Computed values

Formula	Symmetry	Functional	L* value	CIELAB a* (+ red, − green)	b* value	C*ab
LaPt3AuB (lanthanum platinum gold boride)	P6/mmm	r2SCAN meta-GGA	77	1	2	3